DFT results

Formula & Space group & observed & Method & Result \\
\hline
Li6CSe & P-6m2 & - & GGA-PBEsol & volumetric mass density 2.117 g/cm3 \\
PdS$_{2}$ & No. 141 & PdS2 (phase not stated): density = 4.92 g/cm³ (phase prepared at 63 kbar, 1450 C, pycnometry) & GGA-PBE & volumetric mass density 4.285 g/cm3; average nearest-neighbor distance 2.347 Å; cell parameter a 4.656 Å; lattice constant c 12.20 Å; ⟨d$_{NN}$⟩ (S site, 3-fold coordination) 2.403 Å \\